Formula & System & Theory & Remark & Result \\
\hline
amorphous SiO2 surface with an OH density of 4.1 nm⁻² & trihydrido(trimethylamine)aluminium adsorbed on a full inhibitor layer of (dimethylamino)trimethylsilane (bound by SiMe3(NMe2) + H* → SiC3H9* + C2H7N; 2.8 per nm²), less one molecule per cell,, lateral cell area 1.45 nm², under 10 Pa of gas & transition-state theory on ωB97M-V//r2SCAN+rVV10 & not checked against measurements; one patch of a glass that a learned potential made; the slab has a lower form; with estimated vibrations & log10 of the equilibrium fractional coverage by the intact molecule, ignoring reactions (250 °C) -6.6 \\
bare Cu(111) slab & reaction Ru(tmm)(CO)3 → Ru(tmm)(CO)2* + CO* (Ru(tmm)(CO)3 = tricarbonyl(trimethylenemethane)ruthenium) at a full inhibitor layer of benzenethiol (bound by PhSH → C6H5S* + ½ H2; 5.4 per nm²), lateral cell area 1.48 nm², under 10 Pa of gas & transition-state theory on optB88-vdW//r2SCAN+rVV10 & not checked against measurements; a surface atom is drawn up, over an unknown barrier; from a constrained structure, not a true saddle; with estimated vibrations & log10 of the rate constant of the reaction from the adsorbed state in s⁻¹ (250 °C) -13.3; log10 of the reaction probability per collision (250 °C) -26.7 \\
bare W(110) & reaction [C3H7O]* + HfCl4 → Cl* + [C3H7O]HfCl3 at a full inhibitor layer of isopropanol (bound by iPrOH → C3H7O* + ½ H2; 4.0 per nm²), 1.48 nm² cell, gas at 10 Pa & transition-state theory on optB88-vdW//r2SCAN+rVV10 & not checked against measurements; a higher saddle may lie on the way; an unconfirmed saddle; with estimated vibrations & log10 of the rate constant of the reaction from the adsorbed state in s⁻¹ (250 °C) -0.5 \\
amorphous HfO2 with 6.7 OH per nm² & reaction [C4H9S]* + LaCp3 → C5H5* + [C4H9S]La(C5H5)2* (LaCp3 = tris(cyclopentadienyl)lanthanum) at a full inhibitor layer of butanethiol (bound by BuSH + OH* → C4H9S* + H2O; 3.3 per nm²), 1.19 nm² cell, gas at 10 Pa & transition-state theory on optB88-vdW//r2SCAN+rVV10 & not checked against measurements; an unconfirmed saddle; one patch of a glass that a learned potential made; with estimated vibrations & Arrhenius activation energy of the reaction from the adsorbed state (250 °C) 1.23 eV; log10 of the rate constant of the reaction from the adsorbed state in s⁻¹ (250 °C) 1.2; log10 of the forward rate per site in s⁻¹, ignoring the reverse reaction (250 °C) -0.7 \\
bare (100) face of TiN & Mo(CO)6 adsorbed on a full inhibitor layer of acetic acid (bound by AcOH → C2H3O2* + ½ H2; 5.6 per nm²), less one molecule per cell,, surface cell area 1.78 nm² & transition-state theory on rev-vdW-DF2//r2SCAN+rVV10 & not checked against measurements; with estimated vibrations & log10 of the rate constant of molecular desorption in s⁻¹ (150 °C) 11.8 \\
bare Ru(0001) slab & reaction Ru(tmm)(CO)3 → Ru(tmm)(CO)2* + CO* (Ru(tmm)(CO)3 = tricarbonyl(trimethylenemethane)ruthenium) at a full inhibitor layer of 1,3-diisopropylimidazol-2-ylidene (bound by IiPr → C9H15N2* + ½ H2; 1.9 per nm²), less one molecule per cell,, lateral cell area 1.57 nm², under 10 Pa of gas & transition-state theory on optB88-vdW//r2SCAN+rVV10 & not checked against measurements; a higher saddle may lie on the way; the product can fall back, so it assumes a further step that takes 1 s; with estimated vibrations & log10 of the net rate per site in s⁻¹, ignoring competing reactions (150 °C) 3.7; log10 of the net rate per site in s⁻¹, ignoring competing reactions (250 °C) 3.1; log10 of the net rate per site in s⁻¹, ignoring competing reactions (350 °C) 2.6 \\